Simulation summary

WMoP2Cl2 (space group P-6m2), at 1.5 GPa by r²SCAN => density of electronic states g(E) within roughly 0.2 eV on either side of the Fermi level 0.641 states/eV per atom
RuIr (space group P4/mmm), using the NbIr cell parameters by LDA => density of electronic states g(E) within roughly 0.2 eV on either side of the Fermi level 1.141 states/eV per atom, ⟨vF⟩ 5.785 10⁵ m/s
FeVO3 (space group R3c), -3% biaxial strain in the (0001) plane by GGA-PBEsol (remark: doubtful) => density of electronic states g(E) within roughly 0.2 eV on either side of the Fermi level 0.728 states/eV per atom, spin polarisation near the Fermi level -28.24 %, largest local magnetic moment (spin contribution) 2.311 Bohr magnetons, strain energy per atom 11.97 meV atom⁻¹, mean in-plane stress (negative in compression) 3.573 GPa
ZrTa3Si4 (space group Pmm2), P = 4 GPa by GGA-PBE => density of electronic states g(E) within roughly 0.2 eV on either side of the Fermi level 0.445 states/eV per atom
TaNb4C5 (space group P-6m2) by r²SCAN+rVV10 => density of electronic states g(E) within roughly 0.2 eV on either side of the Fermi level 0.747 states/eV per atom
InAlAsSb (space group P3m1), uniaxial strain ∥ [11-20]: -3% by r²SCAN => density of electronic states g(E) within roughly 0.2 eV on either side of the Fermi level 0.017 states/eV per atom
ZrNb2MoN4 (space group Cm), under biaxial strain of +2% in the (100) plane by GGA-PBE => density of electronic states g(E) within roughly 0.2 eV on either side of the Fermi level 0.384 states/eV per atom, strain energy per atom 13.67 meV atom⁻¹, mean in-plane stress (negative in compression) 9.041 GPa
ZrVSiGe (space group Pmm2), P = 10 GPa by PW91 => density of electronic states g(E) within roughly 0.2 eV on either side of the Fermi level 0.519 states/eV per atom
ZrMoCN (space group P-3m1), -1.5% biaxial strain in the (0001) plane by GGA-PBEsol => density of electronic states g(E) within roughly 0.2 eV on either side of the Fermi level 0.565 states/eV per atom, strain energy per atom 6.694 meV atom⁻¹, mean in-plane stress (negative in compression) -6.268 GPa
Ru3Si2 (space group P-6m2) by LDA (VWN) => density of electronic states g(E) within roughly 0.2 eV on either side of the Fermi level 1.020 states/eV per atom
GeSb2S2Te2 (space group R-3m) by r²SCAN+rVV10 (remark: doubtful) => density of electronic states g(E) within roughly 0.2 eV on either side of the Fermi level 0.034 states/eV per atom
AuSbS2 (space group P4mm), -1.2% uniaxial strain along [110] by PBE+D3(BJ) => density of electronic states g(E) within roughly 0.2 eV on either side of the Fermi level 0.230 states/eV per atom, ⟨vF⟩ 10.44 10⁵ m/s, strain energy per atom 1.265 meV atom⁻¹, longitudinal stress in uniaxial tension (+) or compression (−) -1.592 GPa
Sn2Si3C4Ge (space group P3m1), under biaxial strain of -1.5% in the (0001) plane by rev-vdW-DF2 => density of electronic states g(E) within roughly 0.2 eV on either side of the Fermi level 0.149 states/eV per atom, strain energy per atom 7.589 meV atom⁻¹, mean in-plane stress (negative in compression) -5.596 GPa
D019 V3Sn by LAK => density of electronic states g(E) within roughly 0.2 eV on either side of the Fermi level 1.003 states/eV per atom
TiNbMo2 (space group Imm2), uniaxial strain ∥ [100]: +1.6% by GGA-PBE => density of electronic states g(E) within roughly 0.2 eV on either side of the Fermi level 0.875 states/eV per atom, ⟨vF⟩ 4.097 10⁵ m/s, strain energy per atom 3.082 meV atom⁻¹, longitudinal stress in uniaxial tension (+) or compression (−) 3.529 GPa
Cr2SbTe (space group P-6m2), (0001) biaxial strain, ε∥ = +2.4%, ε⊥ = 0 by r²SCAN => density of electronic states g(E) within roughly 0.2 eV on either side of the Fermi level 0.314 states/eV per atom, ⟨vF⟩ 4.614 10⁵ m/s, spin polarisation near the Fermi level 91.67 %, largest local magnetic moment (spin contribution) 3.709 Bohr magnetons, strain energy per atom 12.58 meV atom⁻¹, mean in-plane stress (negative in compression) 3.563 GPa
Hf4CrN5 (space group I4/m), under biaxial strain of -1% in the (001) plane by GGA-PBE => density of electronic states g(E) within roughly 0.2 eV on either side of the Fermi level 0.366 states/eV per atom, spin polarisation near the Fermi level 17.53 %, largest local magnetic moment (spin contribution) 2.829 Bohr magnetons
Pt2GeSi (space group P4/mmm), P = 4 GPa by r²SCAN => density of electronic states g(E) within roughly 0.2 eV on either side of the Fermi level 0.441 states/eV per atom, ⟨vF⟩ 6.931 10⁵ m/s
SiC (space group P6_3/mmc) by GGA-PBEsol => density of electronic states g(E) within roughly 0.2 eV on either side of the Fermi level 0.113 states/eV per atom, energy per atom referenced to the R3m structure 707.9 meV atom⁻¹
CsLaTi2S6 (space group P-6m2), P = 4.5 GPa by PW91 => density of electronic states g(E) within roughly 0.2 eV on either side of the Fermi level 0.286 states/eV per atom
CsCl-type TmCd (space group Pm-3m) by LDA => density of electronic states g(E) within roughly 0.2 eV on either side of the Fermi level 5.535 states/eV per atom, ⟨vF⟩ 0.713 10⁵ m/s, spin polarisation near the Fermi level -88.40 %, largest local magnetic moment (spin contribution) 1.233 Bohr magnetons
IrSi (space group P63mc) by GGA-PBEsol => density of electronic states g(E) within roughly 0.2 eV on either side of the Fermi level 0.519 states/eV per atom, ⟨vF⟩ 5.874 10⁵ m/s, energy per atom referenced to the Pnma structure 687.1 meV atom⁻¹
Zr2SSe3 (space group P3m1), using the Mo2SSe3 cell parameters by PBE+D3(BJ) => density of electronic states g(E) within roughly 0.2 eV on either side of the Fermi level 0.645 states/eV per atom
CuAl4 (space group I4/mmm) by LAK => density of electronic states g(E) within roughly 0.2 eV on either side of the Fermi level 0.314 states/eV per atom